First-principles data

With r²SCAN, we obtain for Be dissolved in rhodium silicide (Pnma, orthorhombic) (rich limits from the elemental reference phases or the onset of spontaneous vacancy formation, neglecting secondary compound phases) (remark: not checked against measurements) an equilibrium activation energy of diffusion as an interstitial, from its most stable site (Rh-rich) of 2.45 eV and an equilibrium activation energy of diffusion as an interstitial, from its most stable site (Si-rich) of 1.67 eV.

With r²SCAN, we obtain for an O atom (bonded to 3 In; to 4 In without the defect; 1.80 Å from the defect) at interstitial H (charge -1; as a hydroxyl; nearest metals In at 2.6 Å, In at 2.6 Å, In at 2.8 Å, In at 2.9 Å and Zn at 2.9 Å) in amorphous In-Ga-Zn oxide (In:Ga:Zn = 10:1:1) (remark: such values missed their lab check; a learned potential made the glass; metals trap two of the electrons, and in HSE06 such forms are almost never as stable as charge +1; includes a lasting rearrangement of the glass) a quadrupole coupling C_Q of ¹⁷O of 3.22 MHz and a field-gradient asymmetry η of 0.62.

With r²SCAN+rVV10, we obtain for the reaction O-H* + (O)2Hf(NEtMe)2* → (O)3Hf(NEtMe)* + HNEtMe (later ligand exchange; following O-H* + Hf(NEtMe)4 → O-Hf(NEtMe)3* + HNEtMe and then O-H* + O-Hf(NEtMe)3* → (O)2Hf(NEtMe)2* + HNEtMe; the grafted Hf is bonded to three O of the surface) on hydroxylated monoclinic HfO2(-111), with 2.3 terminal OH and 2.3 bridging OH per nm² (1.31 nm² cell) (remark: this method missed its lab check on barriers; a lower path may exist; the path ends above the lowest product, and the step's own rise may be far lower) an overall barrier (largest rise from any state to a later one, desorption included) of 2.48 eV.

With r²SCAN, we obtain for an O vacancy with added Cl near the interface of SiO2 on the polar faces of GaN (0.7 Å into the amorphous SiO2 from interface 1, the Ga face, (0001), of GaN against SiO2) (remark: one site in one model; includes a wider rearrangement of the stack; not checked against measurements) a binding energy (positive if bound) relative to a free Cl atom (charge -1 before and after) of 3.90 eV and a binding energy (positive if bound) relative to a free Cl atom (Fermi level at the CBM of GaN) of 3.61 eV.

With r²SCAN, we obtain for a Ga atom (bonded to 4 O at 1.80 to 1.87 Å) in amorphous indium gallium oxide with an atomic In:Ga ratio of 1:2 (non-defective cell, melt-quench realization 7) (remark: such values missed their lab check; a learned potential made the glass; the sign means little, as η is near 1) a quadrupole coupling C_Q of ⁷¹Ga of 11.8 MHz and a field-gradient asymmetry η of 0.96.

With r²SCAN+rVV10, we obtain for calcium and titanium co-doped AlN, hexagonal BN-like polymorph with planarity enforced, 8.33% and 8.33% of cation sites respectively (film constrained in plane to the (0001) net of the wurtzite phase, equibiaxial strain -3%, alloy modeled by one Al40Ca4Ti4N48 SQS) (remark: not checked against measurements) an energy relative to the wurtzite film of 613.6 meV per formula unit.

With HISS, we obtain for an oxygen monovacancy in alpha-quartz germanium dioxide (P3_121, trigonal) (total magnetic moment 1 μB for q = +1 and 0 μB for q = 0, metastable configuration at q = 0) (remark: one charge is never the lowest (negative U); such values missed their lab check) a relaxation energy (charge +1, from the geometry of charge 0) of 1.46 eV, a Huang Rhys factor (charge +1, from the geometry of charge 0) of 54, an effective phonon energy (charge +1, along the +1/0 configuration coordinate) of 23 meV, a relaxation energy (charge 0, from the geometry of charge +1) of 1.49 eV, a Huang Rhys factor (charge 0, from the geometry of charge +1) of 52 and an effective phonon energy (charge 0, along the +1/0 configuration coordinate) of 25 meV.

With RPBE//rev-vdW-DF2, we obtain for the surface reaction SiH3Cl* → SiH3* + Cl* on the (110) face of CsCl-type RuSi with mixed Ru–Si termination and 6.2 preadsorbed CO per nm² (slab cell with a surface area of 0.97 nm²) (remark: not checked against measurements; it may split as it lands; the surface itself rearranges) a reaction energy (each species adsorbed separately) of 0.07 eV.

With r²SCAN, we obtain for an O atom (neighbours Ga at 1.84 Å (which has 4 O), Ga at 1.92 Å (5 O), Ga at 2.01 Å (6 O); 2.8 Å from the defect) at an O vacancy holding one H (charge -1; as H on metal; the missing O was bonded to 3 Ga; nearest metals Ga at 1.9 Å, Ga at 2.1 Å, Ga at 2.2 Å, Ga at 3.2 Å and Ga at 3.3 Å) in amorphous indium gallium oxide with an atomic In:Ga ratio of 1:5 (remark: not checked against measurements; a learned potential made the glass; metals trap two of the electrons, and in HSE06 such forms are almost never as stable as charge +1; without the cell's charged background, about 0.2 eV higher per unit of positive charge; with the core hole its sign may differ) an initial-state O 1s binding-energy shift (relative to its element's mean in the defect-free film) of -0.39 eV and an initial-state O 1s binding-energy shift (relative to the same atom without the defect) of -0.66 eV.

With r²SCAN ΔSCF on r²SCAN+rVV10 geometries, we obtain for a C atom (in C4H9S; bonded to 2 H and 2 C; one of 2 alike) of reacted BuSH (split into C4H9S (on W) and H (on W)) on adsorbate-free W(110) (at a coverage of 0.88/nm²) (remark: not checked against measurements; other products may be lower) a core-level C 1s binding-energy shift (relative to C bonded to 2 H and 2 C in gaseous BuSH, the higher in binding energy of 2 such, after adding the adsorbate-free surface's work function) of -0.95 eV, an initial-state part of the C 1s shift (relative to C bonded to 2 H and 2 C in gaseous BuSH, the higher in binding energy of 2 such, after adding the adsorbate-free surface's work function) of 1.19 eV and a final-state (screening) part of the C 1s shift (relative to C bonded to 2 H and 2 C in gaseous BuSH, the higher in binding energy of 2 such, after adding the adsorbate-free surface's work function) of -2.14 eV.

With LAK with a full core hole on r²SCAN geometries, we obtain for an O atom (neighbours Zn at 2.08 Å (which has 4 O), In at 2.15 Å (6 O), In at 2.18 Å (6 O), In at 2.23 Å (6 O); 2.7 Å from the defect) at an O vacancy (charge +2; the missing O was bonded to 1 Ga and 3 Zn; nearest metals Zn at 2.4 Å, Zn at 2.5 Å, Zn at 2.6 Å, Ga at 2.7 Å and In at 3.1 Å) in non-crystalline In–Ga–Zn oxide with [In]:[Ga]:[Zn] = 3:2:1 (remark: such values missed their lab check; a learned potential made the glass) a shift of the onset of the O K-edge absorption (relative to the same atom without the defect) of 0.08 eV and a shift of the centroid of the O K-edge absorption (relative to the same atom without the defect) of -0.15 eV.

Calculations on the In-N hydrolysis step in acidic wet etching of InN (modeled by the In(OH)2(H2O)-NHIn(OH)2(H2O) cluster) with aqueous H3O⁺ (microsolvated by 3 additional H2O, c(etchant) = 1 mol/L, bond hydrolysis) with r²SCAN-D4/SMD//B3LYP-D4 (remark: this method missed its lab check; the metal has fewer neighbors than in many solids, so may react far more easily than its film; the metal may hold too few waters; ωB97M-V's barriers on metals are below measured ones; forms with a further bridge, which can be much lower, were left out) yield a Gibbs energy barrier at 25 °C (largest rise from the reactants or any minimum reached first) of 75.3 kJ/mol and a log10 of the Eyring rate per bond in s⁻¹ (25 °C, 1 mol/L of etchant) of -0.4.

With HSE, we obtain for an oxygen interstitial adjacent to gallium at the aluminum position in corundum (alumina) (charge -1, spin 1/2, about C1 symmetry, nucleus: Al with 7 O at 1.86 to 2.15 Å, 1.98 Å from the atom with the most spin, mean of 2 alike) (remark: this charge is never the stable one; the isotropic part lacks core polarization) an isotropic ²⁷Al hyperfine coupling a of -31.4 MHz and an axial ²⁷Al hyperfine coupling b (A∥ = a + 2b) of 0.81 MHz.

With HISS, we obtain for an O vacancy with 2 N in place of 2 O beside it near the interface of amorphous SiO2 on β-Ga2O3(-201) (site 1.0 Å deep in the β-Ga2O3 layer from interface 1) (remark: one site in one model; one charge is only metastable; the defect moves or rebonds away from this site; includes a wider rearrangement of the stack; the same calculation in HSE06 missed its lab check) a transition level above valence band of β-Ga2O3 (0/-1) of 6.78 eV and a transition level above valence band of β-Ga2O3 (0/-2) of 5.79 eV.

With HSE06 ΔSCF on r²SCAN+rVV10 geometries, we obtain for a C atom (in a molecule with no bond to the surface; bonded to 3 H and C; 2.2 Å above the adsorbate-free surface's top heavy atom) of intact adsorbed Hf(MeCp)2Me(OMe) on α-cristobalite SiO2(101) with 2.4 OSiMe3 and 2.4 OH per nm² (coverage 0.61 per nm²) (remark: not checked against measurements; one of several forms of this termination) a core-level C 1s binding-energy shift (relative to C bonded to 3 H and C in gaseous Hf(MeCp)2Me(OMe)) of -0.75 eV.

Calculations on a short-circuited MIM structure (insulator: wurtzite AlN(0001), electrodes: HfN(110)) (thickness 8 cation planes, B1-HfN strained in plane to the ferroelectric, atomically sharp interfaces, monodomain) with r²SCAN+rVV10 (remark: not checked against measurements) yield an out-of-plane electric field in the film (negative if it opposes the polarization) of -6.5 MV/cm.

With HSE, we obtain for V_N near the interface of coherently strained Al0.5Ga0.5N on GaN(0001) (distance 1.5 Å into the Al0.5Ga0.5N from interface 2, N-face GaN(000-1) against Al0.5Ga0.5N, site coordinated by 2 Al + 2 Ga) (remark: one site in one model) a net spin moment (charge state 0) of 1 μB, a shortest distance across the vacancy, Al-Ga (charge state 0) of 2.96 Å and a largest Hirshfeld spin of one atom, on Ga (charge state 0) of 0.24 μB.

Calculations on a Zn atom (bonded to 4 O at 1.90 to 2.02 Å) in non-crystalline In–Ga–Zn oxide with [In]:[Ga]:[Zn] = 2:1:2 (non-defective cell, melt-quench realization 5) with HSE06 on r²SCAN geometries (remark: such values missed their lab check; a learned potential made the glass) yield a quadrupole coupling C_Q of ⁶⁷Zn of 16.5 MHz.

With harmonic transition-state theory on rev-vdW-DF2, we obtain for the dissociation step *SiF2(CH3)2 → *SiF2CH3 + *CH3 on the (111) facet of Pt (remark: this method missed its lab check on barriers) a log10 of the forward rate constant in s⁻¹ (200 °C) of -0.5, a log10 of the forward rate constant in s⁻¹ (300 °C) of 1.5, a log10 of the forward rate constant in s⁻¹ (400 °C) of 2.9, a log10 of the backward rate constant in s⁻¹ (300 °C, per site at unit coverages) of -6.1 and a log10 of the reaction probability per collision from the gas (300 °C) of -10.9.

With harmonic transition-state theory on rev-vdW-DF2, we obtain for the decomposition of adsorbed Al(CH3)2Cl to adsorbed Al(CH3)2 and adsorbed Cl on aluminum-terminated Al3Ta(110) with 17.2 preadsorbed aluminum atoms per square nanometer (slab cell with a surface area of 1.4 nm²) (remark: this method missed its lab check on clean surfaces' barriers) a log10 of the forward rate constant in s⁻¹ (200 °C) of 10.3, a log10 of the forward rate constant in s⁻¹ (300 °C) of 10.6, a log10 of the forward rate constant in s⁻¹ (400 °C) of 10.8, a log10 of the backward rate constant in s⁻¹ (300 °C, per site at unit coverages) of 11.1 and a log10 of the reaction probability per collision from the gas (300 °C) of 0.0.

Calculations on the reaction Si-C + HCl → Si-Cl + H-C of one molecule with one Si-C bond in hydrogenated amorphous silicon carbonitride (SiCN:H) with 21% H (modelled as Si46N32C26H28) (at one 1.92 Å bond picked as typical, with the attacked Si bonded to 1 H, 1 N and 2 C, and the leaving C to 4 Si at angles of 97°, 111° and 119° to the bond) with r²SCAN+rVV10 (remark: this method missed its lab check on reaction energies; the glass is a bond-switching model; this glass's gap and easiest reactions may be those of defects; the molecule splits at another bond first) yield a reaction energy (from the free gas and the empty glass, negative if favourable) of 0.19 eV.

Calculations on an In atom (bonded to 5 O; 3.75 Å from the defect) at interstitial H (charge -1; as H on metal; nearest metals Zn at 1.7 Å, In at 1.9 Å, Zn at 2.6 Å, In at 3.2 Å and In at 3.3 Å) in amorphous In-Ga-Zn oxide (In:Ga:Zn = 5:1:3) with LAK on r²SCAN geometries (remark: such values missed their lab check, which had only other elements; a learned potential made the glass; usually not the lowest form at this charge; includes a lasting rearrangement of the glass) yield a quadrupole coupling C_Q of ¹¹⁵In of -367 MHz.

Calculations on rock-salt ZnO co-doped with 25 at.% Li and 25 at.% In (cation basis) (σ = 0, single SQS configuration, Zn24Li12In12O48) with GGA-PBEsol (remark: the same calculation in r2SCAN+rVV10 missed its lab check) yield an energy relative to the wurtzite phase of -11.3 meV per formula unit.

Calculations on CHCHCH on the Si/Ti-terminated C54 TiSi2(131) surface (a < b < c setting) with rev-vdW-DF2 (remark: this method missed its lab check) yield a formation energy (against CH4(g) and H2(g)) of 2.37 eV.

With HSE06 on r²SCAN geometries, we obtain for As-doped β-Ga2O3 (C2/m, 8.33% of Ga sites substituted, 3.2×10²¹ cm⁻³) (neutral dopant in a periodic supercell, site coordinated by 6 O, undoped r2SCAN lattice parameters, C_s site symmetry, without SOC) (remark: not checked against measurements) a mean energy of the As p level in the conduction band (above the valence band edge) of 7.66 eV, a bottom of the As p level in the conduction band (above the valence band edge) of 7.13 eV, a top of the As p level in the conduction band (above the valence band edge) of 8.17 eV, a filling of the As p level in the conduction band of 0.0 % and a share on As of the As p level in the conduction band of 30 %.

Calculations on scandium at the magnesium position adjacent to fluorine at the oxygen position in magnesium oxide (Fm-3m, cubic) (charge +1, spin 1/2, about C2v symmetry, nucleus: Sc with 5 O at 2.12 to 2.20 Å and 1 F at 2.26 Å, part of the defect and with the most spin) with DD-PBE0 on HSE06 geometries yield a net spin on the atom (in its Voronoi cell) of 0.765 electrons.

Calculations on an antimony–gallium divacancy in zinc blende gallium antimonide (F-43m, cubic) (charge 0, atom: Sb with 4 Ga at 2.62 to 2.69 Å, 4.4 Å from the defect) with PBEsol ΔSCF on r²SCAN geometries (remark: such values missed their lab check, which had only other elements; one k-point can split like atoms by about 0.3 eV) yield a core-level Sb 3d binding-energy shift (relative to the perfect crystal) of 0.20 eV.

Calculations on the reaction Al(N(CH3)2)(dmap)* → Al(dmap)* + N(CH3)2* on Al-terminated NiAl(100) (dmap: 1-dimethylamino-2-propoxide) with r²SCAN+rVV10//rev-vdW-DF2 (remark: this method puts whole depositions too far uphill) yield a reaction energy (each species adsorbed separately) of -0.09 eV.

Calculations on silicon at the gallium position adjacent to calcium at the gallium position in monoclinic gallium oxide (charge 0, on the Ga site with 6 O at 1.94 to 2.07 Å and the Ga site with 4 O at 1.84 to 1.87 Å, atom: Si with 4 O at 1.61 to 1.66 Å, part of the defect) with PBEsol ΔSCF on r²SCAN geometries (remark: such values missed their lab check; the frozen core may make Si's shifts 10 to 20% too large) yield a core-level Si 2p binding-energy shift (relative to Si on Ga's site at charge +1) of -0.42 eV.

Calculations on a Ga dangling bond (backed by three N) after H addition, near the interface of Si3N4 on the polar faces of GaN (0.6 Å from the Si3N4/Ga-face GaN(0001) interface (interface 1), on the GaN side) with HISS (remark: one site in one model; a lower structure may be missing; not checked against measurements) yield a binding energy (positive if bound) relative to a free H atom (Fermi level at mid-gap of GaN) of 2.48 eV.

Calculations on Mn migration along the Σ5 (210)[001] symmetric tilt grain boundary in fcc Ir with GGA-PBEsol (remark: the same calculation in r2SCAN missed its lab check) yield an activation energy including any defect formation (along [001]) of 2.46 eV, an activation energy including any defect formation (along [1-20]) of 3.12 eV, an activation energy in the easiest direction minus the bulk's of -2.08 eV and an activation energy in the easiest direction minus the bulk's, plus the segregation energy of -2.14 eV.

Calculations on a (111)-oriented RuTi surface (Pm-3m, cubic) (relaxed 1×1 slab, thickness 15.9 Å, interlayer spacing at the cut 0.89 Å, one side Ti-terminated and the other Ru-terminated) with r²SCAN (remark: r2SCAN probably overstates the clean faces' magnetism) yield a work function (on the side cut with Ti outermost) of 3.40 eV and a work function (on the side cut with Ru outermost) of 4.20 eV.